Crystal	Space group	Functional	Free f ion's effective moment at 300 K [μB]
tetragonal PrY3Zn2	#123	the free ion's multiplets	3.6